{"compound": "hexagonal NbNaO2", "space_group": "P63/mmc", "method": "r²SCAN", "shear modulus [GPa]": 112, "Young's modulus [GPa]": 273}